How well do first-principles methods describe MgSeO3·6H2O (R3)?

Density: calculated: r²SCAN+rVV10 2.18 g/cm³ | measured: 2.09 g/cm³
Formation energy: calculated: r²SCAN+rVV10 -1.248 eV/atom | measured: -2704.4 kJ/mol for MgSeO3(H2O)6, or -1.2187 eV/atom (formation enthalpy, 298 K); -2707.2 kJ/mol for MgSeO3(H2O)6, or -1.2199 eV/atom (formation enthalpy, single crystal, 298.15 K, solution calorimetry)